When the reaction MoO2Cl2* + H* → MoO2Cl* + HCl* on the Mo(111) surface is calculated with rev-vdW-DF2 (remark: this method missed its lab check; probably too high; only an estimate, as no saddle converged; a reactant or product has no intact minimum), the activation barrier from the separately adsorbed reactants is 2.64 eV. When the reaction Rh(C2H4)2(Cp)* + O* → Rh(C2H4)2* + cyclo[CH(O)CHCHCHCH]* on Rh(111) is calculated with r²SCAN+rVV10//rev-vdW-DF2 (remark: the same calculation in rev-vdW-DF2 missed its lab check; the barrier may be too low, as DFT didn't follow the whole path; a lower minimum lies just before the saddle; only an estimate, as no saddle converged; the slab's lower magnetic state isn't used), the activation barrier from the separately adsorbed reactants is 0.47 eV. We ran optB88-vdW//rev-vdW-DF2 on the reaction Ru(acac)2(CO)2* + O* → Ru(CH3C(O)CHC(CH2)O)(acac)(CO)2* + OH* on Ru(0001) (acac: acetylacetonate) (remark: the same calculation in rev-vdW-DF2 missed its lab check) and found that its activation barrier from the separately adsorbed reactants is 1.12 eV. We ran optB88-vdW//rev-vdW-DF2 on the reaction WOCl4* + B* → WOCl3* + BCl* on W(110) (remark: the same calculation in rev-vdW-DF2 missed its lab check; the barrier may be far too high, as the path may not begin at the reactant's lowest pose) and found that its activation barrier from the separately adsorbed reactants is 0.64 eV.